With SOGGA, we obtain for the AlAuCa (101̄0) surface in P6̄2m, No. 189 (12.3 Å film) a D(E) averaged from about 0.2 eV below to about 0.2 eV above EF of 0.563 states/eV per atom.
Calculations on InAlGa₂Ru₈Sc₄ in I4/mmm, No. 139 with PET-MAD-S 1.6 (machine-learned potential) yield an incompressibility of 158 GPa.
Calculations on Cu₂ScMg in Fm3̄m, No. 225 with DFT-PBEsol yield a D(E) averaged from about 0.2 eV below to about 0.2 eV above EF of 0.665 states/eV per atom, an average Fermi velocity of 5.042 10⁵ m/s, a Hill shear modulus of 41.04 GPa, a Hill-averaged Young's modulus of 106.7 GPa, a C11 of 122.8 GPa and a C12 of 71.98 GPa.
Calculations on the Zn₃Mo (0001) surface in P6₃/mmc, No. 194 (6.6 Å film) with SG4 (remark: doubtful: it includes the strain energy of another functional's geometry) yield a surface energy σ of 1.93 J/m².
Calculations on the Mo₂W₃ (0001) surface in R3̄m, No. 166 (13.6 Å film) with EAM (force field) yield a surface energy σ of 3.33 J/m².
Calculations on a neutral Nb-on-Co antisite in NbRhCo4 in F-43m (24-atom cell) with hybrid DFT (HSE06) yield a D(E) averaged from about 0.4 eV below to about 0.4 eV above EF of 0.386 states/eV per atom, a spin polarisation in the vicinity of the Fermi level of -36.87 %, a net spin magnetic moment per cell of 25.6 μB and a max. atomic spin moment ms of 2.194 μB.
With hybrid DFT (HSE06), we obtain for In substituting for Au in Sr2Au2Bi in P4/mbm (1 in 12) a D(E) averaged from about 0.4 eV below to about 0.4 eV above EF of 0.432 states/eV per atom.
Calculations on a (100) surface slab of Ir₂YP₂ (about 8 Å thick (on the ordered crystal's own axes), with Co for the outermost Ir) with DFT-PBEsol yield a computed bandgap of 0.00 eV.
With hybrid DFT (HSE06), we obtain for the Sn₂ZnAg₆ (110) surface in Immm, No. 71 (8.5 Å film) (remark: doubtful: it includes the strain energy of another functional's geometry) a surface energy σ of 0.40 J/m².
With DD-r2SCANH, we obtain for MgZn2Se2Te in P3m1 a computed maximum gap around the Fermi energy of 1.817 eV and a computed E_LUMO − E_HOMO of 1.817 eV.
With WC, we obtain for the Bi₂FeF₈ (110) surface in C2/m, No. 12 (11.5 Å film) a max. atomic spin moment ms of 3.519 μB.
With DFT-PBEsol, we obtain for the RhNaS₂ (112̄0) surface in P3̄m1, No. 164 (7.2 Å film) an E_vac − E_VBM of 4.60 eV.
With hybrid DFT (HSE06), we obtain for In3GaPAs3 in P3m1 a computed maximum gap around the Fermi energy of 0.564 eV and a computed E_LUMO − E_HOMO of 0.564 eV.
With DFT (LDA), we obtain for a neutral Vac_{P} center (site 2 of 2) in Mg₂NaKP₂ in P4mm, No. 99 (24-atom cell) a computed maximum gap around the Fermi energy of 0.733 eV and a computed E_LUMO − E_HOMO of 0.000 eV.
Calculations on a (101̄1) surface slab of In₄AuNi₂ (about 7 Å thick (on the ordered crystal's own axes), with Bi for the outermost In) with DFT (r2SCAN) yield a computed bandgap of 0.00 eV.
With DFT (r2SCAN), we obtain for a neutral Va_{V} center (12-fold site) in VTiCSi in Pmm2, No. 25 (32-atom cell) a largest host-atom relaxation distance of 0.297 Å.